compound & space group & theory & birefringence magnitude & optical refractive index & observed \\
\hline
rhombohedral Li₃TlCl₆ & No. 146 & r2SCAN, of the electrons alone, at long wavelengths & 0.002 & 1.862 & - \\
orthorhombic bismuth telluroiodide & No. 62 & r2SCAN, of the electrons alone & 0.610 & 3.209 & - \\
B2 sodium chloride & No. 221 & r2SCAN, of the electrons alone, at long wavelengths & 0.000 & 1.613 & NaCl (Fm-3m): refractive index 1.53 (yellow light) \\
orthorhombic LiBaBr₃ & No. 40 & r2SCAN, of the electrons alone, at long wavelengths & 0.027 & 1.833 & - \\
monoclinic Bi₂O₂(C₄O₄) & No. 12 & r2SCAN, of the electrons alone, at long wavelengths & 0.333 & 2.087 & - \\
tetragonal Ba₂ZrTiS₆ & No. 87 & r2SCAN, of the electrons alone, at long wavelengths & 0.050 & 3.386 & - \\
tetragonal lithium chlorite & No. 138 & r2SCAN, of the electrons alone, at long wavelengths & 0.049 & 1.606 & - \\
Li3ClF6 & Cm & HSE06, of the electrons alone, at long wavelengths & 0.196 & 1.462 & - \\